Task: estimate the r2SCAN+rVV10 result for Zn3HgSe4 (space group Pmn21, #31).
Answer: calculated density 6.19 g/cm^3, decomposition energy (negative if stable) 15 meV per atom and cohesive energy (E_coh) 2.74 eV/atom